1. monoclinic iron tetrafluoride (space group C2/c): r2SCAN+U volumetric mass density 3.50 g cm⁻³, decomposition energy (negative if stable) 29 meV/atom
2. trigonal aluminum monotelluride (space group P-3m1): r2SCAN+rVV10 volumetric mass density 4.07 g cm⁻³, decomposition energy (negative if stable) 7 meV/atom, energy of cohesion 3.55 eV/atom
3. Bi4Sc2In6Ga4O21 (space group Cm), (001) surface: DFT (r2SCAN) surface energy 0.48 J/m^2
4. ScSbO4 (space group I-4m2), (112) surface: DFT (r2SCAN) surface energy 1.36 J/m^2
5. Pd2Pt8As3Se5 (space group P1), (10-2) surface: DFT (r2SCAN) surface energy 0.81 J/m^2
6. monoclinic Li2Ba4SrGa2P4H2S2 (space group Pm): DFT (r2SCAN) volume per atom 24.3 Å³ per atom
7. orthorhombic FeCoP2 (space group Pmn2_1): DFT (r2SCAN) modulus of elasticity in shear 145 GPa, Young's modulus (Y) 356 GPa
8. tetragonal ordered Ga0.5Al0.5Bi (space group I-42d): DFT-LDA magnetic moment per atom 0.00 μB per atom
9. RbCuF3 (space group I4/mcm): DFT (r2SCAN) bulk modulus K 51 GPa
10. hexagonal CuGe (space group P6_3/mmc): DFT (r2SCAN) volumetric mass density 7.41 g cm⁻³, energy of cohesion 3.77 eV/atom, DOS at the Fermi level 0.325 per eV per atom
11. hexagonal Re2IrB6 (space group P-62m): time-dependent r2SCAN TDDFT principal electron energy-loss peak position 27.6 eV
12. cubic Ba6CeO8 (space group Fm-3m), temperature: 300, mass of: Ba, mass: 226.0: Boltzmann equation in r2SCAN, with Ba's mass set to 226 orientation-averaged phonon thermal conductivity at room temperature from the Boltzmann transport equation using r²SCAN and a modified mass for one element 1.56 W/m·K, largest principal value of the r2SCAN BTE lattice thermal conductivity tensor at room temperature with the mass of one element artificially altered 1.56 W/m·K, lattice thermal conductivity along the least conductive direction at room temperature (BTE, r2SCAN, one element's atomic mass modified) 1.56 W/m·K, κ_lat anisotropy ratio (max/min) at room temperature from the r2SCAN phonon BTE with mass substitution on a single element 1.00, orientationally averaged lattice thermal conductivity κl at room temperature with monoisotopic elements and mass substitution on one species (Peierls–Boltzmann equation, r2SCAN) 1.56 W/m·K, average phonon linewidth-to-frequency ratio at room temperature from the r2SCAN Boltzmann transport equation with the mass of one element modified 6.87 %